DFT results

When monoclinic TiIrAu (C2/m) is calculated with optB88-vdW, the density of states within about 0.2 eV of the Fermi level is 0.643 states/eV per atom.

We ran HSEsol on the (100) surface of IrSn4 (P4/nbm) (6.3 Å film) and found that its work function is 4.3 eV.

When hexagonal Ti5Sn4 (P63/mcm) is calculated with r2SCAN+SOC, the density of states within about 0.4 eV of the Fermi level is 0.714 states/eV per atom.

We ran r²SCAN on F substituting for O (site 1 of 4) in SrSnO3 (C2221) (1 in 24) and found that its theoretical widest gap near the Fermi level is 2.254 eV and its theoretical gap between filled and empty levels is 0.000 eV. Experiment gives undoped SrSnO3 (Pnma) a band gap of 3.93 eV.

We ran r2SCAN+D3(BJ) on a neutral tin antisite on the zirconium site in triclinic Hf2Zr2SnS10 (P-1) (30-atom simulation cell, with respect to the elemental phases) and found that its formation energy is 4.1 eV.

When copper incorporated on the cadmium sublattice in ilmenite cadmium metastannate (R-3) (substitution level 1/8) is calculated with PBEsol+U, the net spin moment of the cell is 1 μB and the largest spin moment on one atom is 0.578 μB.

We ran PET-OMAD-S (machine-learned potential) on orthorhombic Sn2PbCdTe4 (Cmmm) and found that its transverse speed of sound in a polycrystal is 1.661 km/s and its elastic Debye temperature is 176.9 K.

We ran GGA-PBEsol on a (11-20) slab of hexagonal V2IrC (P63/mmc) (7.1 Å thick) and found that its surface energy is 3.4 J/m2.

When tin incorporated on the antimony sublattice (site 3 of 5) in trigonal In2Ga4AsSb5 (P3m1) (substitution level 1/15) is calculated with r²SCAN (remark: doubtful), the substitution energy is 0.8 eV.

We ran HSE06 on Ge substituting for N in Ba2AuN (R-3m) (1 in 13) and found that its theoretical widest gap near the Fermi level is 0.590 eV, its theoretical gap between filled and empty levels is 0.590 eV, its net spin moment of the cell is 1 μB and its largest spin moment on one atom is 0.458 μB.

We ran r2SCAN+D3(BJ) on a nanosheet of monoclinic WMoS4 (Pc) (1L) and found that its mean electron effective mass is 0.39 m_e.

When selenium incorporated on the aluminum sublattice in 2H delafossite copper(I) aluminate (substitution level 1/8) is calculated with HSE06, the substitution energy is 11.0 eV.

We ran WC on a (100) slab of tetragonal CaFe2SiP (I4mm) (7.7 Å thick) and found that its net magnetic moment is 0.4 μB/atom.

When a neutral calcium interstitial in tetragonal Ca2ZnSn (P4/mmm) (32 atoms per supercell) is calculated with rev-vdW-DF2 (remark: doubtful), the density of states within about 0.4 eV of the Fermi level is 0.494 states/eV per atom.

When cadmium incorporated on the magnesium sublattice in orthorhombic MgZr2N3 (Pnma) (substitution level 1/8) is calculated with r2SCAN+SOC (remark: doubtful: it includes the strain energy of another functional's geometry), the substitution energy is 3.3 eV.

When a (001) slab of monoclinic Hf2Ni3Cu4 (C2/m) (12.0 Å thick) is calculated with r2SCAN+rVV10, the work function is 4.9 eV.

We ran HISS on monoclinic Au5Ag2 (C2/c) and found that its theoretical band gap is 0.0 eV.

When monoclinic Ba4Ca2SnGeTe8 (C2/m) is calculated with r²SCAN, the formation energy is -1.5 eV/atom.

We ran r2SCAN+SOC on tetragonal CsRb4Br5 (I4/mmm) and found that its theoretical band gap is 4.6 eV.

We ran r²SCAN on lead incorporated on the aluminum sublattice in orthorhombic CsAlSe2 (Ama2) (substitution level 1/8) and found that its theoretical widest gap near the Fermi level is 2.392 eV and its theoretical gap between filled and empty levels is 0.534 eV.

When oxygen incorporated on the nitrogen sublattice in hexagonal Ti4InBiN2 (P-6m2) (substitution level 1/8) is calculated with SevenNet-0 (machine-learned potential), the substitution energy is -0.7 eV.

We ran MACE-MPA-0 (machine-learned potential) on rhenium incorporated on the indium sublattice in delafossite copper indium oxide (substitution level 1/7) and found that its substitution energy is 2.0 eV.

When Cd4AsSe2I (I-42m) is calculated with GGA-PBEsol, the shear modulus (Hill average) is 12.78 GPa, the Young's modulus (Hill average) is 34.91 GPa, the elastic constant C11 is 52.27 GPa, the elastic constant C12 is 38.30 GPa and the elastic constant C13 is 38.19 GPa.

We ran r²SCAN on a (100) slab of tetragonal SrMgZnGa2 (I-4m2) (4.4 Å thick) (remark: doubtful) and found that its density of states within about 0.2 eV of the Fermi level is 0.398 states/eV per atom.